formula	space group	system	theory	remark	γ$_{surf}$ [J/m2]
Ba4P2O	Cmce	(110) surface, 9.7 Å film	HSE06	-	0.6
(001) In$_3$Pd$_2$Sr$_2$ surface	C2/m	d$_{slab}$ = 13.9 Å	HSE06	doubtful: it includes the strain energy of another functional's geometry	0.9
(010) CoCu$_5$Ti$_6$ surface	Cmm2	d$_{slab}$ = 12.9 Å	HSE06	doubtful: it includes the strain energy of another functional's geometry	1.8
(10$\bar{1}$0) GeHfPt surface	P$\bar{6}$2m	d$_{slab}$ = 11.6 Å	r²SCAN+SOC	doubtful: it includes the strain energy of another functional's geometry	2.2
SrAg3Ga2	C2/m	(110) surface, 8.2 Å film	HSEsol	doubtful: it includes the strain energy of another functional's geometry	1.0
RbAuSeS2	C2/c	(001) surface, 13.7 Å film	r2SCAN	-	0.1
(010) Fe$_7$Mn surface	Cmmm	d$_{slab}$ = 7.9 Å	MEAM (force field)	-	2.2
(001) Al$_2$CTa$_3$ surface	P4$_1$32	d$_{slab}$ = 3.5 Å	WC	doubtful: it includes the strain energy of another functional's geometry	3.0
(11$\bar{2}$0) Pb$_3$Se$_5$Sn$_2$ surface	R$\bar{3}$m	d$_{slab}$ = 8.5 Å	LDA	doubtful: it includes the strain energy of another functional's geometry	0.4
(11$\bar{2}$0) Co$_3$IrNi$_2$ surface	P3m1	d$_{slab}$ = 3.8 Å	HISS	doubtful: it includes the strain energy of another functional's geometry	1.8
(110) AlPt$_2$Ti surface	P4/mmm	d$_{slab}$ = 8.0 Å	r²SCAN+SOC	doubtful: it includes the strain energy of another functional's geometry	1.8
(110) CuPd$_2$V surface	P4/mmm	d$_{slab}$ = 3.8 Å	SevenNet-0 (machine-learned potential)	-	1.6
(101) Hg$_2$S$_4$Si surface	I$\bar{4}$2m	d$_{slab}$ = 15.1 Å	LDA	doubtful: it includes the strain energy of another functional's geometry	0.2
(100) BeCdSe$_2$ surface	Pna2$_1$	d$_{slab}$ = 13.5 Å	PET-OMat-S (machine-learned potential)	-	0.3
(100) ordered In$_{0.75}$Ga$_{0.25}$P surface	I$\bar{4}$2m	d$_{slab}$ = 14.4 Å	LDA	doubtful: it includes the strain energy of another functional's geometry	1.1
KZrSe2F	P21/m	(010) surface, 7.7 Å film	r²SCAN+SOC	doubtful: it includes the strain energy of another functional's geometry	0.5
(001) Ge$_2$PdY surface	Cmcm	d$_{slab}$ = 6.4 Å	r2SCAN	-	1.1
(100) HNaSb$_2$Sr$_3$ surface	Immm	d$_{slab}$ = 11.8 Å	HISS+SOC	doubtful: it includes the strain energy of another functional's geometry	0.9
(100) AlCaSiZn$_2$ surface	I$\bar{4}$m2	d$_{slab}$ = 8.0 Å	PBEsol	-	1.0
CaMgGa2	Fm-3m	(110) surface, 9.8 Å film	PBEsol	-	0.7
(11$\bar{2}$0) SSe$_2$Sr$_3$ surface	P$\bar{3}$m1	d$_{slab}$ = 6.5 Å	PET-OMat-S+D3(BJ) (machine-learned potential)	-	1.0
(110) N$_5$Nb$_2$TiZr$_2$ surface	I4mm	d$_{slab}$ = 4.4 Å	HSE06	doubtful: it includes the strain energy of another functional's geometry	1.4
SrRu2O6	P-31m	(11-20) surface, 10.5 Å film	TM	doubtful: it includes the strain energy of another functional's geometry	0.8
(110) FeMoTi$_2$ surface	P4/mmm	d$_{slab}$ = 4.3 Å	optPBE-vdW	doubtful: it includes the strain energy of another functional's geometry	2.4
(010) Ca$_2$MgPd$_2$ surface	Immm	d$_{slab}$ = 11.7 Å	r²SCAN+rVV10	doubtful: it includes the strain energy of another functional's geometry	1.2
Mg2GeO4	Pbam	(010) surface, 9.0 Å film	r2SCAN	-	1.4
Ba2As	Fm-3m	(110) surface, 8.2 Å film	HSE06	doubtful: it includes the strain energy of another functional's geometry	0.5
Sc6As2S	C2/m	(110) surface, 7.0 Å film	PET-OMat-S (machine-learned potential)	-	1.2
(010) CaGePd surface	P2$_1$/c	d$_{slab}$ = 8.6 Å	LDA	doubtful: it includes the strain energy of another functional's geometry	1.3
(110) AsNV$_3$ surface	Cmcm	d$_{slab}$ = 11.7 Å	r²SCAN+D3(BJ)-ATM	doubtful: the cells may differ in a second way, such as a distortion that only some of them made, so their differences needn't come from the stated change	2.2
GaAlP2	R-3m	(11-20) surface, 7.7 Å film	HSE06	-	0.9
(001) Cu$_6$Pt$_5$Zn surface	Immm	d$_{slab}$ = 11.4 Å	r²SCAN+D3(BJ)+SOC	doubtful: it includes the strain energy of another functional's geometry	2.5